We ran HSE06@PBE on B₈P₃N₅ [Cm] and found that its calculated energy gap is 2.00 eV.
When ordered TaSe₁.₅S₀.₅ [P3m1] is calculated with LDA (VWN), the calculated energy gap is 0.00 eV.